thermal ALD of PtSi on Si-terminated PtSi(011) (axes b < a < c) from PtCl2(CO)2, then SiCl4, then H2, doses: 10 Pa for 2 s then 100 Pa for 10 s then 100 Pa for 10 s, with 5 s purges; a mean-field microkinetic model on RPBE//rev-vdW-DF2 (worse than guessing on published processes) (remark: this model missed its lab check; growth from the precursor alone may be false; the model has no sink for the precursor's carbon, so any that stays limits growth; some by-products' volatility is assumed; saturation is unsure, as dense layers rebuild the surface; no growth of PtSi, with solid C favoured; that may be false, as this functional puts deposition too far uphill); net Pt GPC at 200 °C 0.00 atoms/nm²; net Si GPC at 200 °C 0.00 atoms/nm²